Simulation summary

## CaZr<sub>x</sub>Sn<sub>1−x</sub>O<sub>3</sub> (x = 0.5)–LaScO<sub>3</sub> heterointerface grown on LaScO<sub>3</sub>(001)
a dielectric-dependent hybrid + SOC results
hole barrier from the first layer into the second: -0.697 eV
calculated first layer's gap: 6.443 eV
calculated second layer's gap: 6.168 eV

## MgS0.4375Te0.5625/Hg0.0625Zn0.9375Te on ZnTe(110)
HSE06 + SOC results
electron barrier from the first layer into the second: -0.066 eV
hole barrier from the first layer into the second: -0.974 eV
calculated first layer's gap: 2.823 eV
calculated second layer's gap: 1.783 eV

## GeSe/phosphorene heterobilayer
r²SCAN+rVV10 with HSE06 band edges results
remark: this method failed a lab check: barrier for holes
hole barrier from the lower sheet into the upper: -0.347 eV

## La<sub>x</sub>Bi<sub>1−x</sub>InO<sub>3</sub> (x = 0.5)–SrZrO<sub>3</sub> heterointerface grown on SrZrO<sub>3</sub>(001)
a dielectric-dependent hybrid + SOC results
remark: this method failed a lab check: barrier for electrons
electron barrier from the first layer into the second: 0.942 eV